1. Zr5CN4 (space group I4/mmm, tetragonal): SevenNet-l3i5 (machine-learned potential) shear modulus (Hill average) 126.1 GPa, Young's modulus (Hill average) 322.4 GPa, elastic constant C11 404.9 GPa, elastic constant C12 195.9 GPa, elastic constant C13 132.1 GPa, elastic constant C33 452.4 GPa
2. Ge3C (space group P3m1, trigonal): PET-OMat-S (machine-learned potential) shear modulus (Hill average) 43.07 GPa, Young's modulus (Hill average) 109.9 GPa, elastic constant C11 124.0 GPa, elastic constant C12 50.35 GPa, elastic constant C13 54.74 GPa, elastic constant C33 178.3 GPa